gas-phase reaction SiCl(CH3)3 + Si(NH2)4 → Si(CH3)3(NH2) + SiCl(NH2)3, second reactant: a molecular model of an amino group; surface modeled: silicon nitride
functional: transition-state theory with Eckart tunneling on ωB97M-V//ωB97X-D3(BJ)
remark: not checked against measurements
log10(k_∞/cm³ molecule⁻¹ s⁻¹) at 100 °C: -25.8
log10(k_∞/cm³ molecule⁻¹ s⁻¹) at 200 °C: -23.6
log10(k_∞/cm³ molecule⁻¹ s⁻¹) at 300 °C: -22.2
log10(k_∞/cm³ molecule⁻¹ s⁻¹) at 400 °C: -21.2

a-Al2O3 (7.2 OH/nm²), reaction O-H* + Mo(NMe2)4 → O-Mo(NMe2)3* + HNMe2 (Mo(NMe2)4 = tetrakis(dimethylamido)molybdenum), 1.11 nm² cell, gas at 10 Pa
functional: transition-state theory on ωB97M-V//r2SCAN+rVV10
remark: not checked against measurements; a lower, reacted state exists; a structure isn't fully relaxed; one patch of a glass that a learned potential made; the slab has a lower form
log10 k in s⁻¹ for the product desorption step at 250 °C: 12.3

a 6-atom Ag cluster on Ru(0001), with a full layer of H in fcc hollows, lowest form found, unreacted with the surface
functional: RPBE
remark: the same calculation in r2SCAN+rVV10 missed its lab check
energy gain per atom on clustering of isolated adatoms (positive if clustering is favourable): 0.33 eV
binding energy of one atom to the rest of the adsorbed cluster, relative to an isolated adatom (positive if bound): 0.30 eV
E/atom above the bulk metal: 0.57 eV
per-atom atomisation energy of the adsorbed cluster into gas-phase atoms, leaving the clean slab: 1.44 eV
dissociation energy into adsorbed 4-atom and 2-atom clusters: 0.37 eV
dissociation energy into adsorbed 3-atom and 3-atom clusters: 0.18 eV

the gas-phase dissociative electron attachment e⁻ + MoHF4 → MoF4 + H⁻
functional: PBE0-D3(BJ)//ωB97X-D3(BJ)
remark: not checked against measurements
reaction threshold energy from thermochemistry at 0 K: 1.08 eV

amorphous ternary oxide containing indium and zinc in a mole ratio of 2 to 1, Zn atom (neighbours O at 2.03, 2.04, 2.08 and 2.20 Å; H at 1.74 Å; nearest metal Zn at 2.87 Å; 1.74 Å from the defect) at an O vacancy holding one H (charge +1; as H on metal; the missing O was bonded to 2 In and 2 Zn; nearest metals In at 2.1 Å, Zn at 2.2 Å, Zn at 2.6 Å, In at 2.6 Å and Zn at 3.3 Å)
functional: DFT (r2SCAN)
remark: not checked against measurements; a learned potential made the glass; without the cell's charged background, about 0.2 eV higher per unit of positive charge; with the core hole its sign may differ
initial-state Zn 1s core-level binding energy shift relative to the Zn average in the defect-free film: 0.30 eV
Zn 1s binding energy shift without final-state effects, relative to the same atom in the absence of the defect: 0.36 eV

Zr-substituted polar orthorhombic HfO2 (50% of cation sites) with plane-by-plane dopant filling of adjacent cation planes normal to the Pca2_1 c axis, stress-free, Hf16Zr16O64 cell, single domain, axis 1 the long one and 3 along the polarization as counted from fluorite
functional: r2SCAN+rVV10
remark: not checked against measurements
piezoelectric coefficient e33: -1.51 C/m²
piezoelectric coefficient e31: -1.60 C/m²
piezoelectric coefficient e32: -1.64 C/m²
piezoelectric coefficient e15: -0.24 C/m²
piezoelectric coefficient e24: 0.69 C/m²

SnS2 (top)/ZrS2 (bottom) bilayer with antiparallel alignment and AbC AcB stacking, sites lettered from the bottom, anions in capitals, strained to a common lattice
functional: rev-vdW-DF2
remark: not checked against measurements
valence-band maximum (VBM) vs. vacuum above the slab: -6.597 eV
CBM vs. vacuum (top surface): -5.461 eV

isolated system of one neutral vanadium atom and one neutral bismuth atom, lowest electronic state found, relative to the separate atoms
functional: scalar-relativistic r2SCAN
remark: not checked against measurements; r2SCAN's free V atom has a configuration that isn't the lowest in CCSD(T); lacks spin-orbit coupling, which matters here
potential energy of interaction with the atoms 1 Å apart: 199.0 eV
potential energy of interaction with the atoms 1.1 Å apart: 133.8 eV
potential energy of interaction with the atoms 1.2 Å apart: 90.10 eV
potential energy of interaction with the atoms 1.3 Å apart: 59.70 eV
potential energy of interaction with the atoms 1.4 Å apart: 39.69 eV
potential energy of interaction with the atoms 1.5 Å apart: 25.94 eV